According to DFT-LDA, PdRh2O4 (space group Fd-3m) (on the lattice of CuRh2O4) has a calculated VBM–CBM gap of 0.00 eV.